First-principles data

When a thin film exposing the (100) face of Y2Pd2In (thickness ≈ 8 Å, Ge substituted for the outermost Pd) is calculated with DFT-PBEsol, the mean nearest-neighbour distance is 2.839 Å, the geometric thickness (center to center of the outermost atoms) is 6.179 Å and the distance from a substituted site to the nearest host atom in the film is 2.754 Å. We ran DFT-PBEsol on the (100) NdCoSi3 surface [I4mm, No. 107] (t_film = 6.1 Å) and found that its mean nearest-neighbour distance is 2.382 Å, its film thickness measured between the outermost atomic centers is 4.154 Å and its minimum interatomic distance is 2.185 Å. When a thin film exposing the (110) face of Ta4Rh (roughly 10 Å in thickness, a {310} face of the cubic parent, outermost tantalum substituted with niobium) is calculated with DFT-PBEsol, the mean nearest-neighbour distance is 2.732 Å, the geometric thickness (center to center of the outermost atoms) is 8.709 Å and the distance from a substituted site to the nearest host atom in the film is 2.697 Å. When the (110) face of lutetium polonide (LuPo) [Fm-3m, No. 225] (t_film = 8.7 Å) is calculated with DFT-r2SCAN, the mean nearest-neighbour distance is 3.060 Å, the film thickness measured between the outermost atomic centers is 7.379 Å and the minimum interatomic distance is 3.036 Å. We ran DFT-r2SCAN on the (001) Ti2In surface [Cmcm, No. 63] (t_film = 12.0 Å) and found that its mean nearest-neighbour distance is 2.821 Å, its film thickness measured between the outermost atomic centers is 9.908 Å and its minimum interatomic distance is 2.779 Å. When the (101) Y5PdIn4 surface [P4/mmm, No. 123] (t_film = 13.8 Å) is calculated with DFT-r2SCAN, the mean nearest-neighbour distance is 3.084 Å, the film thickness measured between the outermost atomic centers is 13.31 Å and the minimum interatomic distance is 2.776 Å. When the (11-20) CuAlF6 surface [R-3, No. 148] (t_film = 7.3 Å) is calculated with DFT-r2SCAN, the mean nearest-neighbour distance is 1.767 Å, the film thickness measured between the outermost atomic centers is 7.855 Å and the minimum interatomic distance is 1.657 Å. When the (100) MnPt7Ge2 surface [I4/mmm, No. 139] (t_film = 5.9 Å) is calculated with DFT-r2SCAN, the mean nearest-neighbour distance is 2.536 Å, the film thickness measured between the outermost atomic centers is 4.330 Å and the minimum interatomic distance is 2.447 Å.